{"formula": "HgTe2I", "sg": "Pmma", "xc": "PET-MAD-S 1.6 (machine-learned potential)", "minimum optical phonon frequency ω_min at the Γ point (imaginary modes negative) [cm-1]": 11.07}
{"formula": "Cs2LiGaI6", "sg": "P4/mmm, #123", "xc": "PET-MAD-S 1.6 (machine-learned potential)", "minimum optical phonon frequency ω_min at the Γ point (imaginary modes negative) [cm-1]": -100.2}
{"formula": "NiFe2", "sg": "Fm-3m", "xc": "PBEsol", "minimum optical phonon frequency ω_min at the Γ point (imaginary modes negative) [cm-1]": 197.7}
{"formula": "SnO2", "sg": "P3221", "xc": "PBEsol", "minimum optical phonon frequency ω_min at the Γ point (imaginary modes negative) [cm-1]": 96.29, "average ε∞": 3.970, "long-wavelength refractive index n∞ averaged over polarisation directions": 1.993, "observed": "SnO2 (P42/mnm): refractive index = 2.1; SnO2 (rutile, P42/mnm): electronic permittivity = 3.9"}
{"formula": "CaF2-type PtAl2", "xc": "EAM (force field)", "minimum optical phonon frequency ω_min at the Γ point (imaginary modes negative) [cm-1]": 214.8}
{"formula": "rock-salt ZrN", "sg": "Fm-3m, #225", "case": "+2.25% uniaxial strain along [001], other dimensions held", "xc": "PBEsol", "minimum optical phonon frequency ω_min at the Γ point (imaginary modes negative) [cm-1]": 440.0}
{"formula": "SnSi", "sg": "F-43m", "case": "-3% biaxial strain in the (111) plane", "xc": "GFN1-xTB (tight binding)", "minimum optical phonon frequency ω_min at the Γ point (imaginary modes negative) [cm-1]": 373.4}
{"formula": "ordered Sn0.75Si0.25C", "sg": "P-43m, #215", "case": "+0.8% biaxial strain in the (001) plane", "xc": "LDA", "minimum optical phonon frequency ω_min at the Γ point (imaginary modes negative) [cm-1]": 141.7, "average ε∞": 9.081, "long-wavelength refractive index n∞ averaged over polarisation directions": 3.014}
{"formula": "TiTaW2Mo4", "sg": "P4/mmm", "xc": "EAM (force field)", "minimum optical phonon frequency ω_min at the Γ point (imaginary modes negative) [cm-1]": 114.6}
{"formula": "YInN2", "sg": "C2/m, #12", "xc": "SevenNet-0 (machine-learned potential)", "minimum optical phonon frequency ω_min at the Γ point (imaginary modes negative) [cm-1]": 87.77}
{"formula": "zinc-blende InAs", "case": "+1.2% biaxial strain in the (111) plane", "xc": "PBEsol", "minimum optical phonon frequency ω_min at the Γ point (imaginary modes negative) [cm-1]": 203.5}
{"formula": "ordered Al0.5Ga0.5BAs2", "sg": "P-42m, #111", "xc": "MACE-MPA-0 (machine-learned potential)", "minimum optical phonon frequency ω_min at the Γ point (imaginary modes negative) [cm-1]": 88.69}
{"formula": "Hf4ZrNbN6", "sg": "P3m1, #156", "xc": "PET-OMat-S (machine-learned potential)", "minimum optical phonon frequency ω_min at the Γ point (imaginary modes negative) [cm-1]": 69.47}
{"formula": "InGa2P2As", "sg": "P3m1, #156", "xc": "PET-OMat-S (machine-learned potential)", "minimum optical phonon frequency ω_min at the Γ point (imaginary modes negative) [cm-1]": 50.60}
{"formula": "MgAs2TiS6", "sg": "R3", "xc": "PBEsol", "minimum optical phonon frequency ω_min at the Γ point (imaginary modes negative) [cm-1]": 77.07}
{"formula": "GaBAs2", "sg": "R3m", "case": "on the lattice of GaBP2", "xc": "PBE", "minimum optical phonon frequency ω_min at the Γ point (imaginary modes negative) [cm-1]": 65.01}